Calculated properties

According to HISS, C₈H₁₂ [C2/c, No. 15] (remark: doubtful) has an average electron effective mass of 1.61 m0.